{"formula": "Ge2NiY6", "sg": "P-62m", "xc": "MACE-MPA-0 (machine-learned potential)", "bulk modulus B_0 [GPa]": 59}
{"formula": "Ge3SSe3Sn3Te2", "sg": "Cm", "xc": "PET-OMat-S (machine-learned potential)", "bulk modulus B_0 [GPa]": 31}
{"formula": "Sn2Si5C6Ge", "sg": "Cm", "xc": "PET-OMat-S (machine-learned potential)", "bulk modulus B_0 [GPa]": 152}
{"formula": "S2TeY2", "sg": "Immm", "xc": "PET-OMat-S (machine-learned potential)", "bulk modulus B_0 [GPa]": 47}
{"formula": "CaLa2O6Zr", "sg": "R-3", "xc": "MACE-MPA-0 (machine-learned potential)", "bulk modulus B_0 [GPa]": 85}
{"formula": "RuV4W", "sg": "Cmmm", "xc": "DFT (PBEsol)", "bulk modulus B_0 [GPa]": 248}
{"formula": "W2Mo8AlNi", "sg": "P-1", "xc": "EAM (force field)", "bulk modulus B_0 [GPa]": 220}
{"formula": "AsPd4", "sg": "P-42_1c", "xc": "PET-OMat-S (machine-learned potential)", "bulk modulus B_0 [GPa]": 144}
{"formula": "OSiY", "sg": "R-3m", "xc": "DFT (PBEsol)", "bulk modulus B_0 [GPa]": 113}
{"formula": "Ni2Ta5Ti", "sg": "P-4m2", "xc": "DFT (r2SCAN)", "bulk modulus B_0 [GPa]": 204}
{"formula": "AsP2S6", "sg": "P-31m", "xc": "rev-vdW-DF2", "bulk modulus B_0 [GPa]": 40}
{"formula": "Ag7AuCu", "sg": "P312", "xc": "DFT (PBEsol)", "bulk modulus B_0 [GPa]": 129}
{"formula": "BiC2GaSc4", "sg": "P-6m2", "xc": "DFT (PBEsol)", "bulk modulus B_0 [GPa]": 96}
{"formula": "CuLaRhZn", "sg": "R3m", "xc": "MACE-MPA-0 (machine-learned potential)", "bulk modulus B_0 [GPa]": 67}
{"formula": "ordered Ba0.5Sr0.5PtTe", "sg": "Imm2", "xc": "SOGGA", "bulk modulus B_0 [GPa]": 68}
{"formula": "Co3Si", "sg": "I4/mmm", "xc": "DFT (r2SCAN)", "bulk modulus B_0 [GPa]": 227}